DFT results

Calculations on Ag<sub>4</sub>SiGeS<sub>6</sub> (Cm) with WC (remark: doubtful: it includes the strain energy of another functional's geometry) yield an energy of mixing from Ag2GeS3 and Ag2SiS3 in the Cmc21 structure of -0.077 meV/atom.
With MS1, we obtain for a neutral Ar interstitial in La2SnI2 (P-3m1) (35-atom cell, from the pure elements) (remark: doubtful: it includes the strain energy of another functional's geometry) a defect formation energy of 1.05 eV.
Calculations on a neutral W vacancy (site 2 of 2) in TaNbW2Co12 (P3m1) (48-atom cell) with r2SCAN yield a density of states within about 0.4 eV of the Fermi level of 0.682 states/eV per atom, a spin polarisation near the Fermi level of -42.78 %, a net spin moment of the cell of 23.32 μB and a largest spin moment on one atom of 1.379 μB.
With AM05, we obtain for GaZn<sub>3</sub>Mo<sub>2</sub>Ta<sub>4</sub> (Amm2) a density of states within about 0.4 eV of the Fermi level of 0.461 states/eV per atom.
With PBEsol, we obtain for gallium-site magnesium (Mg<sub>Ga</sub>) in GaZnScO<sub>4</sub> (Imma) (1 in 4) a calculated widest gap near the Fermi level of 2.981 eV and a calculated gap between filled and empty levels of 0.000 eV.
With HSE06, we obtain for a neutral O vacancy (next to 1 Pb and 1 Ti) in Ba3Ti2PbO9 (P-3m1) (30-atom cell) a calculated widest gap near the Fermi level of 3.350 eV and a calculated gap between filled and empty levels of 3.350 eV.
Calculations on Al<sub>2</sub>InTiN<sub>4</sub> (Pm) with PET-OMat-S (machine-learned potential) yield an energy of mixing from TiAlN2 and InAlN2 in the P3m1 structure of 43.52 meV/atom.
With PBEsol, we obtain for Zn<sub>6</sub>Ni<sub>5</sub>Ir (Cmmm) a lowest optical phonon at the zone centre (negative if imaginary) of 53.03 cm⁻¹.
Calculations on Sn<sub>2</sub>In<sub>3</sub>Au<sub>3</sub> (110) (Pmm2) (4.8 Å film) with PBEsol yield a mean distance to the nearest neighbour of 2.920 Å, a distance between the film's outermost nuclei of 2.789 Å and a shortest distance between two atoms of 2.763 Å.
With rVV10, we obtain for a nanosheet of Re<sub>2</sub>SSe<sub>2</sub>Te (P-1) (2 layers) a mean electron mass of 1.77 electron masses.
With PBEsol, we obtain for the (010) surface of CoPt6Ni5 (Cmmm) (5.7 Å film) a mean distance to the nearest neighbour of 2.560 Å, a distance between the film's outermost nuclei of 3.717 Å and a shortest distance between two atoms of 2.537 Å.
Calculations on oxygen-site nitrogen (N<sub>O</sub>) in V<sub>4</sub>Co<sub>3</sub>CaO<sub>12</sub> (Im-3) (1 in 24) with HSE06 (remark: doubtful: the cell isn't fully relaxed) yield a density of states within about 0.4 eV of the Fermi level of 0.004 states/eV per atom, a net spin moment of the cell of 17 μB and a largest spin moment on one atom of 2.661 μB.
With r2SCAN, we obtain for Mn substituting for Mg in Mg2SiO4 (Fd-3m) (1 in 16) a substitution energy of 2.49 eV.
With PET-OMat-S (machine-learned potential), we obtain for the (100) surface of rutile VO2 (P42/mnm) (4.5 Å film) a surface energy of 1.00 J/m².
With PBEsol, we obtain for the (001) surface of Co2Ni3Al2 (C2/m) (11.2 Å film) a mean distance to the nearest neighbour of 2.368 Å, a distance between the film's outermost nuclei of 10.11 Å and a shortest distance between two atoms of 2.321 Å.
With optB88-vdW, we obtain for WRu3Ge4 (R3) a density of states within about 0.4 eV of the Fermi level of 0.619 states/eV per atom.
Calculations on HgMgSe<sub>2</sub> (010) (Cm) (10.7 Å film) with LDA yield an ionization potential of 5.94 eV.
Calculations on CoAs<sub>2</sub>O<sub>6</sub> (11-20) (P-31m) (7.2 Å film) with r2SCAN (remark: not the ground state) yield an ionization potential of 6.68 eV.
Calculations on a neutral vacant tungsten site (Vac<sub>W</sub>) (next to 7 Nb and 1 W) in W<sub>3</sub>Nb<sub>13</sub> (Amm2) (32-atom cell, Nb-rich) with PET-OMat-S (machine-learned potential) yield a defect formation energy of 2.84 eV.
Calculations on neutral tungsten on the niobium site (W<sub>Nb</sub>) (next to 4 Nb and 4 W) in W<sub>4</sub>Nb<sub>3</sub> (R-3m) (28-atom cell, W-rich) with PET-OMAD-S (machine-learned potential) yield a defect formation energy of -0.10 eV.
With LDA, we obtain for a neutral vacant zirconium site (Vac<sub>Zr</sub>) (site 3 of 3) in Zr<sub>3</sub>S<sub>4</sub>Te<sub>2</sub> (P3m1) (36-atom cell) (remark: doubtful: the cell, or its vacuum, may be too small for this result) a density of states within about 0.4 eV of the Fermi level of 0.243 states/eV per atom.
Calculations on the (10-11) surface of Pd2Te3 (R-3c) (8.6 Å film) with r2SCAN yield a work function of 4.95 eV.
With LDA, we obtain for a sheet of GeBi2Se4 (R3m) (1 layer) (remark: doubtful) a work function of 5.09 eV.
Calculations on the (100) surface of CaPt2AlSi (P4/nmm) (12.4 Å film) with HSE12 yield a work function of 3.94 eV.
Calculations on Ga<sub>3</sub>RhCa (I4mm) with HSE06 yield a density of states within about 0.4 eV of the Fermi level of 0.401 states/eV per atom.
Calculations on Zn<sub>4</sub>Pd<sub>5</sub>Zr (110) (P4/mmm) (8.5 Å film) with r2SCAN yield a surface energy of 1.45 J/m².
With LDA, we obtain for gallium-site germanium (Ge<sub>Ga</sub>) (next to 1 Ga, 5 Hf and 3 Zn) in Ga<sub>3</sub>ZnHf<sub>3</sub> (C2/m) (1 in 18) a density of states within about 0.4 eV of the Fermi level of 0.501 states/eV per atom.
With PBEsol, we obtain for GaInNSb (100) (Pmn2<sub>1</sub>) (5.7 Å film) a surface energy of 0.54 J/m².
Calculations on phosphorus-site germanium (Ge<sub>P</sub>) (site 1 of 3) in AlB<sub>4</sub>P<sub>3</sub>As<sub>2</sub> (R3m) (1 in 12) with PBEsol (remark: doubtful: the moment doesn't fit the electron count, so bands are partly filled on this k-mesh) yield a net spin moment of the cell of 0.540 μB and a largest spin moment on one atom of 0.035 μB.
Calculations on a neutral vacant tungsten site (Va<sub>W</sub>) (site 1 of 3) in WVN<sub>2</sub> (P3m1) (48-atom cell) with vdW-DF-C09 yield a density of states within about 0.4 eV of the Fermi level of 0.390 states/eV per atom.
With HSE06+D3(BJ), we obtain for a nanosheet of titanium disulphide (TiS<sub>2</sub>) (C2/m) (1 layer) (remark: doubtful: this k-mesh is coarse for a metal) an ionization potential of 6.29 eV.
With PBEsol, we obtain for InCdRbCl<sub>6</sub> (11-20) (P312) (6.7 Å film) a surface energy of 0.14 J/m².